1. MoSeTe, 2D sheet: DFT (PBEsol) work function 4.76 eV
2. VZrSe2Te2, 2D sheet, both in-plane lattice constants changed by +1.6%: hybrid DFT (HSE06) (remark: doubtful: this k-mesh is coarse for a metal) work function 5.51 eV
3. WTe2, 2D sheet: DFT (PBEsol) work function 4.49 eV
4. NbS2, 2D sheet: DFT (PBE) work function 6.00 eV
5. MoZrS4, 2D sheet: DFT (PBE) work function 6.13 eV
6. MoSnNb2S8, 2D sheet: DFT (PBEsol) work function 5.97 eV
7. Nb2InScS4Se4, 2D sheet: PW91 work function 5.62 eV
8. SnZrSe4, 2D sheet, uniaxially strained in-plane by +1%, normal to a shortest lattice vector: DFT (PBEsol) work function 5.83 eV
9. MoWSe2Te2, 2D sheet: RPBE (remark: doubtful) work function 4.15 eV
10. ZrSnS2Te2, 2D sheet, both in-plane lattice constants changed by +0.75%: DFT (r2SCAN) (remark: doubtful) work function 5.25 eV
11. TaWSe4, sheet: DFT (PBE) work function 5.35 eV
12. TaS2, sheet: MS2 work function 5.15 eV
13. ReWS4, 2D sheet: DFT (LDA) work function 4.59 eV
14. Nb3Se2S4, 2D sheet: DFT (PBE) work function 5.85 eV
15. GeSc2S2Te2, sheet: DFT (PBE) (remark: doubtful) work function 5.16 eV
16. VS2, 2D sheet, uniaxially strained in-plane by +0.75%, normal to a shortest lattice vector: revPBE work function 5.48 eV
17. RhO2, 2D sheet: DFT (PBE) work function 6.95 eV
18. TiSSe, 2D sheet: DFT (PBEsol) work function 5.49 eV
19. Mo2ReS5Se, sheet, -1% uniaxial strain along a shortest lattice vector: WC (remark: doubtful) work function 4.45 eV
20. Zr4S5Te2Se, 2D sheet: DFT (PBEsol) (remark: doubtful) work function 5.21 eV
21. MoTaS2Se2, 2D sheet, both in-plane lattice constants changed by +1%: DFT (PBEsol) work function 5.67 eV
22. CdGaAlS4, 2D sheet: optB88-vdW (remark: doubtful) work function 6.63 eV
23. HfZrSn2Se8, sheet: DFT (r2SCAN) work function 5.99 eV
24. NbSe2, 2D sheet: DFT (PBEsol) work function 5.58 eV
25. NbW2S5Se, sheet: DFT (r2SCAN) (remark: doubtful) work function 5.92 eV
26. NbSSe, 2D sheet, uniaxially strained in-plane by +0.75%, normal to a shortest lattice vector: DFT (PBE) (remark: doubtful) work function 5.63 eV
27. Ge2SSe3, 2D sheet: DFT (PBE) work function 5.64 eV
28. GeSc2SeTe3, 2D sheet: PW91 (remark: doubtful) work function 4.91 eV
29. TiTe2, 2D sheet: WC work function 4.84 eV
30. VTiS4, 2D sheet: DFT (LDA) work function 5.79 eV
31. Nb3Cl8, 2D sheet: DFT (LDA) work function 4.71 eV
32. VZrS4, 2D sheet: DFT (r2SCAN) work function 6.27 eV